1. monoclinic Ga2S3 [Cc]: r²SCAN formation enthalpy -0.81 eV/atom [lab value: formation enthalpy -122.8 kcal/mol (298 K)]
2. TaGe2 [P6222], (11-21) surface: r²SCAN (remark: on (11−21), next to Ge and Ta) ΔE‡_diss from N2(g) (r²SCAN) 0.57 eV, N2 dissociation barrier relative to the adsorbed molecule at the r2SCAN level 1.55 eV, N2 dissociation TS energy (r2SCAN) 0.575 eV, E_ads(dissociated N2, adjacent fragments, r2SCAN) -1.63 eV
3. alpha-GeTe(11-20) surface: r2SCAN+rVV10 surface energy σ 0.47 J m⁻²
4. BrCl4Nb [P-1]: r2SCAN+rVV10 net magnetization 0.00 Bohr magnetons per atom
5. La2MgIn3 [Fmmm]: r2SCAN+rVV10 density ρ 6.42 g/cm³, decomposition energy ΔE_d (compound minus competing phases) 18 meV per atom, cohesive energy (E_coh) 3.63 eV/atom, density of states at the Fermi energy 0.60 per eV per atom
6. NiO8Te3Zn [C2]: HSE net magnetization 0.00 Bohr magnetons per atom
7. Br2IPb(100) surface [C2/m]: band alignment in G0W0 (on r2SCAN's bands) (remark: about 0.4 eV less on a face of like energy) IP (G0W0) 7.71 eV, EA (G0W0, most stable surface) 4.39 eV
8. ScSnTi2 [Cmcm]: GGA-PBEsol area-averaged γ of the equilibrium crystal shape (ECS) 1.38 J m⁻², percentage of total facet area from the dominant form in the equilibrium morphology 41 %, flatness of the minimum-surface-energy crystal shape 1.703, elongation of the Wulff shape 1.01, sphericity (Wulff construction) 0.87, formation energy at a particle size of 5 nm -0.196 eV/atom
9. CSiZr3 [Cmcm]: r²SCAN formation enthalpy -0.88 eV/atom
10. LiO4SiTm [Pnma]: r²SCAN formation enthalpy -3.30 eV/atom
11. BaCaTi2O6 [P4/mmm]: HSE N_v*K* (electrons, HSE06) 3.8, HSE06 conduction-band effective mass in the light-mass direction 0.68 m₀, effective mass m* of electrons along the axis of largest mass from the HSE06 hybrid functional 0.71 m₀, smallest HSE06 direct gap between the first and second conduction bands near the band edge 0.00 eV, assured Fermi surface complexity factor for electrons from HSE06 3.8, assured conduction-band density of states effective mass at the HSE06 level 1.69 m₀
12. Ga7Al8BiSb16 [P1]: HSEsol net magnetization 0.00 Bohr magnetons per atom
13. Pd5Te2 [C2/m], (20-1) surface: RPBE E_ads(H) from RPBE -0.22 eV, ΔE_ads(CO) at the RPBE level -0.987 eV, RPBE adsorption energy of H relative to that of CO 0.77 eV
14. MgPt2Ti [Fm-3m]: r²SCAN mean atomic volume 15.6 Å3/atom
15. V3MoC [C2/m]: GGA-PBEsol formation enthalpy -0.31 eV/atom
16. B2FeMn2 [Cmmm]: r²SCAN formation enthalpy -0.31 eV/atom
17. Bi2Mo3O12 [P21/c], Sr at the Bi position (Sr_Bi): r2SCAN, against HSE06's band edges donor depth below E_c 3.20 eV, energy of the defect's acceptor level (E_VBM = 0) 0.48 eV, depth of the deepest CTL from the closest band edge 0.48 eV
18. BGe3Zr5(10-10) surface [P63/mcm]: r²SCAN work function 4.37 eV
19. Na3AuO [Pm-3m]: r²SCAN calculated E_g (direct) 1.36 eV
20. Ga2GeSe [I-42d]: QSGW with the vertex bandgap E_g (QSGW + vertex) 1.37 eV, lowest direct QP bandgap (QSGW incl. vertex correction) 1.37 eV
21. MgHg2Cd2Te5 [I-4m2], (100) surface: r2SCAN+rVV10 ionisation energy I at the semilocal level 5.34 eV, electron affinity χ from a semilocal functional 4.68 eV
22. Ba6Ga2O(10-4) surface [P21/c]: RPBE E_ads(N) from RPBE -1.02 eV
23. Hf7NbO32Zn16 [C2/m]: r²SCAN K_0 106 GPa
24. O15P4Ta2 [P21], gap: HSE06: the Bethe-Salpeter equation (on r2SCAN's bands) lowest singlet exciton binding energy from the Bethe–Salpeter equation 2.670 eV, energy offset ΔE of the lowest optically bright exciton from the lowest singlet state 1754 meV, E(first non-dark singlet) − E(S_1) 1344 meV, total oscillator strength of the lowest bright exciton 0.11 per nm³, oscillator strength of the first bright exciton along its strongest polarization direction 0.3 per nm³, singlet–triplet exchange splitting of the lowest exciton 179.1 meV